Calculated properties

AgInTe2O8 (space group C2/m), (001)-plane biaxial strain: +1.5% / r²SCANh / theoretical smallest direct gap: 1.337 eV / energy relative to the unstrained cell: 1.369 meV/atom / mean in-plane stress, positive in tension: 1.060 GPa
Lu4SnC2Bi (space group P-6m2) / DFT (PBEsol) / density: 10.84 g/cm³ / mean distance to the nearest neighbour: 2.593 Å / lattice constant a: 3.504 Å / lattice constant c: 15.15 Å / mean distance from the Bi site to its 12 nearest neighbours: 3.377 Å
ZnBeSi2As4 (space group I-4) / DFT (r2SCAN) / theoretical band gap: 1.4 eV
CuAuSn (space group P4/nmm) / hybrid DFT (HSE06) / density of states within about 0.2 eV of the Fermi level: 0.305 states/eV per atom
Ba2InPO6 (space group Fm-3m), +1.5% biaxial strain in the (001) plane / DFT (r2SCAN) / energy relative to the unstrained cell: 4.645 meV/atom / mean in-plane stress, positive in tension: 3.892 GPa
barium nickel silver nitride (Ba2NiAgN) (space group P4/mmm) / SOGGA / volume: 23 Å³ per atom
intermetallic HfTiIn (space group P4/nmm) / rMS-RPBEl / volume: 21 Å³ per atom
indium bismuth telluride (In2BiTe) (space group R-3m) / DFT (PBEsol) / elastic Debye temperature: 171.8 K
lanthanum rhodium germanide (LaRhGe3) (space group Fmm2) / GAM / density of states within about 0.4 eV of the Fermi level: 0.406 states/eV per atom
intermetallic Mg2CuAgAl2 (space group C2/m) / r²SCAN+rVV10 / volume: 17 Å³ per atom
LaBiO2S (space group I4mm) / DFT (PBEsol) (remark: doubtful) / hole mass (harmonic mean over directions): 1.609 m_e
Sr2ZnO2I2 (space group C2/m) / DFT (PBEsol) / elastic Debye temperature: 208.0 K